We ran PBEsol on r2SCAN+rVV10 geometries on a free-standing HfO2 slab (parent phase: tetragonal P42/nmc, orientation: (101), cation layers: 6) (3.6 × 3.6 × 5.2 Å cell setting, bare surfaces, 1 Hf replaced by Ca in the topmost cation layer and 1 O removed from the slab per 45 Å² cell) (remark: the same calculation in r2SCAN+rVV10 missed its lab check; includes the doped film's leaving its phase; the doped film is only metastable with the dopants in the middle) and found that its segregation energy from the film's middle (negative if favorable) is -2.180 eV per Ca.